{"compound": "TbCuPb", "space_group": "P63mc", "system": "holes", "method": "r2SCAN with spin–orbit coupling", "remark": "The undoped crystal's own electrons and holes change the coefficient by 10 μV/K or more up to 10²⁰ per cm³ at 300 K, up to 10²⁰ at 600 K and up to 10²¹ at 900 K, and the second set's often at heavier doping and lower temperature too. Those values, of which some even have their sign reversed, hang on the overlap, and on giving electrons and holes the same relaxation time. r2SCAN can close a real gap. In the DFT code and without spin-orbit coupling, HSE06 gives these bands no gap", "thermopower at 900 K for a doping level of 1e+18 cm⁻³ [μV/K]": -34, "thermopower at 900 K for a doping level of 1e+19 cm⁻³ [μV/K]": -34, "thermopower at 900 K for a doping level of 1e+20 cm⁻³ [μV/K]": -32, "thermopower at 900 K for a doping level of 1e+21 cm⁻³ [μV/K]": 15}
{"compound": "SnTiO4", "space_group": "I-4m2, #119", "system": "n-type carriers", "method": "HSE06 with spin–orbit coupling", "thermopower at 900 K for a doping level of 1e+18 cm⁻³ [μV/K]": -696, "thermopower at 900 K for a doping level of 1e+19 cm⁻³ [μV/K]": -498, "thermopower at 900 K for a doping level of 1e+20 cm⁻³ [μV/K]": -300, "thermopower at 900 K for a doping level of 1e+21 cm⁻³ [μV/K]": -109}
{"compound": "Al3InP4", "space_group": "P-43m, #215", "system": "mobile holes (h⁺)", "method": "r2SCAN with spin–orbit coupling", "thermopower at 900 K for a doping level of 1e+18 cm⁻³ [μV/K]": 745, "thermopower at 900 K for a doping level of 1e+19 cm⁻³ [μV/K]": 547, "thermopower at 900 K for a doping level of 1e+20 cm⁻³ [μV/K]": 350, "thermopower at 900 K for a doping level of 1e+21 cm⁻³ [μV/K]": 164}
{"compound": "In2BaTe2Se2", "space_group": "Cccm, #66", "method": "r2SCAN and r2SCAN+rVV10", "ε_s": 10.6}